Computed values

Formula	Space group	Case	Theory	Remark	Result
CuAu-I GaAlAs₂	-	iridium atom occupying a gallium lattice site, atomically ordered alloy	HSE06	-	zero-phonon line (ZPL) for hole capture at q = -1 1.00 eV; relaxation energy E_rel (hole capture, initial charge -1) 0.15 eV; mean phonon energy ħω for hole capture at q = -1 31 meV; lower bound on the HR factor for hole capture at charge -1 4.9; classical activation barrier to radiationless hole capture at a centre of charge -1 1.20 eV; luminescence peak if a centre of charge -1 captures a hole radiatively 0.85 eV
MgZnSe2	P-4m2	Sb on Zn's site, an ordered alloy	DD-RSH-CAM	-	zero-phonon line (ZPL) for hole capture at q = 0 2.45 eV; relaxation energy E_rel (hole capture, initial charge 0) 0.80 eV; mean phonon energy ħω for hole capture at q = 0 18 meV; lower bound on the HR factor for hole capture at charge 0 45.1; classical activation barrier to radiationless hole capture at a centre of charge 0 0.86 eV; luminescence peak if a centre of charge 0 captures a hole radiatively 1.65 eV
Al7BN8	Cm	interstitial Ta, an ordered alloy	HSE06	a lower state may be missing; the guest may have taken a host atom's site; this method missed its lab check on levels	zero-phonon line (ZPL) for hole capture at q = +2 2.57 eV; relaxation energy E_rel (hole capture, initial charge +2) 0.69 eV; mean phonon energy ħω for hole capture at q = +2 90 meV; lower bound on the HR factor for hole capture at charge +2 7.7; classical activation barrier to radiationless hole capture at a centre of charge +2 1.28 eV; luminescence peak if a centre of charge +2 captures a hole radiatively 1.88 eV
YAG (Y₃Al₅O₁₂)	#230	rhenium atom occupying an yttrium lattice site	HSE06	-	0–0 transition energy for electron capture starting from charge state +2 3.72 eV; lattice relaxation energy for electron capture by the +2 charge state 0.88 eV; average phonon energy ⟨ħω⟩ for electron trapping at a defect of charge +2 81 meV; Huang–Rhys factor (lower bound) for electron capture in the +2 charge state 10.9; classical energy barrier to non-radiative electron capture by the defect in charge state +2 2.28 eV; emission maximum assuming radiative electron capture by a center of charge +2 2.84 eV
monoclinic InAl₇N₈	#8	iridium atom occupying an indium lattice site, atomically ordered alloy	HSE06	-	zero-phonon line (ZPL) for hole capture at q = 0 2.31 eV; relaxation energy E_rel (hole capture, initial charge 0) 0.58 eV; mean phonon energy ħω for hole capture at q = 0 78 meV; lower bound on the HR factor for hole capture at charge 0 7.4; classical activation barrier to radiationless hole capture at a centre of charge 0 1.30 eV; luminescence peak if a centre of charge 0 captures a hole radiatively 1.73 eV
cubic Zn₄SeS₃	#215	palladium atom occupying a zinc lattice site, atomically ordered alloy	HSE06	-	0–0 transition energy for electron capture starting from charge state 0 1.58 eV; lattice relaxation energy for electron capture by the 0 charge state 0.29 eV; average phonon energy ⟨ħω⟩ for electron trapping at a defect of charge 0 33 meV; Huang–Rhys factor (lower bound) for electron capture in the 0 charge state 8.9; classical energy barrier to non-radiative electron capture by the defect in charge state 0 1.41 eV; emission maximum assuming radiative electron capture by a center of charge 0 1.28 eV
wurtzite BeO	P63mc	interstitial Pt	DD-RSH-CAM	a lower state may be missing; this method missed its lab check on levels	0–0 transition energy for electron capture starting from charge state +1 6.68 eV; lattice relaxation energy for electron capture by the +1 charge state 1.25 eV; average phonon energy ⟨ħω⟩ for electron trapping at a defect of charge +1 104 meV; Huang–Rhys factor (lower bound) for electron capture in the +1 charge state 12.0; classical energy barrier to non-radiative electron capture by the defect in charge state +1 5.92 eV; emission maximum assuming radiative electron capture by a center of charge +1 5.44 eV
FeSi-type RuSi	-	interstitial silver	DD-RSH-CAM	an unsure finite-size correction; a lower state may be missing; the guest may have taken a host atom's site; a charge may not be stable; this method missed its lab check on levels	zero-phonon line (ZPL) for hole capture at q = 0 0.27 eV